Simulation summary

When Sb substituting for Mo in TaMoS3Te (P2/m) (1 in 4) is calculated with rMS-RPBEl (remark: doubtful: it includes the strain energy of another functional's geometry), the substitutional energy is 3.7 eV.
When magnesium cadmium chloride (MgCd2Cl6) (C2/m) is calculated with SevenNet-l3i5+D3(BJ) (machine-learned potential), the lowest optical phonon frequency at Γ (imaginary shown as negative) is 36.82 cm^-1.
When the P_Se defect in hafnium tin selenide (HfSn2Se6) (R-3) (site fraction 1/24) is calculated with HSE06+D3(BJ), the computed largest gap near EF is 0.320 eV and the computed E_LUMO − E_HOMO is 0.000 eV.
We ran HSE06 on Ag3BrI2 (Imm2) and found that its atomic volume is 35 Å^3/atom.
We ran HSE06 on intermetallic IrNi2RuCu2 (C2/m) and found that its N(E) within ~0.4 eV of EF is 0.637 states/eV per atom and its formation energy referenced to the P-3m1 phases of IrNi3Cu2 and IrRu3Cu2 is 164.7 meV per atom.
When the V_Pt (q = 0) defect in magnesium platinum gallium oxide (Mg2PtGaO6) (R3) (40-atom supercell, referenced to the pure elements) is calculated with optB88-vdW (remark: doubtful: it includes the strain energy of another functional's geometry), the energy of formation is 6.8 eV.
When chromium arsenide (Cr2As) (P4/nmm) is calculated with r2SCAN (remark: doubtful), the a-axis lattice constant is 3.824 Å and the lattice parameter c is 6.351 Å. Experimentally, it has a = 3.61, c = 6.33 Å (tetragonal).
When InSb3Se6 (P21/m) is calculated with PBEsol, the atomic volume is 27 Å^3/atom.
When the (110) surface plane of lanthanum yttrium selenide (La4YSe5) (I4/mmm) (11.9 Å thick layer) is calculated with HSE06, the work function Φ is 2.5 eV.
We ran PBEsol on the (100) surface of Cu2Ge3O8 (C2/m) (4.8 Å film) (remark: not the ground state) and found that its E_surf is 0.5 J/m2.
When CaMgAgGaSe4 (I-4) is calculated with HSE06, the computed band gap is 2.4 eV.
We ran SevenNet-0 (machine-learned potential) on the (010) surface plane of magnesium zinc oxide (Mg2ZnO3) (Ama2) (7.9 Å thick layer) and found that its E_surf is 0.8 J/m2.